* monoclinic KFeSe2 in No. 15, under biaxial strain of -0.75% in the (001) plane: TASK calculated E_gap 1.47 eV
* orthorhombic In7Sn5 in No. 25: HSE06 calculated E_gap 0.00 eV
* monoclinic Se2S in No. 4, under biaxial strain of -2.4% in the (001) plane: LDA calculated E_gap 1.52 eV
* Na2ZnSiSe4 in I-4, at 4 GPa: r2SCAN calculated E_gap 2.91 eV
* orthorhombic Ti8SnGeN4O2 in No. 44, under biaxial strain of -3.6% in the (001) plane: r2SCAN+D3(BJ) calculated E_gap 0.00 eV
* NiAs-type BaO in P63/mmc, -2.4% biaxial strain in the (11-20) plane: HSE06 calculated E_gap 3.81 eV; vs lab value: unstrained BaO (rocksalt, Fm-3m): band gap 4.0 eV
* SrCu2O3 in Cmmm, +2.4% shear strain between [001] and [010]: MVS calculated E_gap 0.00 eV
* cubic NaCaTlSn in No. 216: HSE06 calculated E_gap 0.36 eV
* CdHgS2 in Cm: HSE06 calculated E_gap 1.14 eV
* hexagonal HoFe3Au2 in No. 191, in the unit cell of HoFe3Cu2: PBEsol+SOC calculated E_gap 0.00 eV
* rhombohedral C4H6N4O4 in No. 148, external pressure of 6 GPa: r2SCAN+D3(BJ) calculated E_gap 2.92 eV
* Cd2BO3F in R-3c: B3LYP calculated E_gap 3.93 eV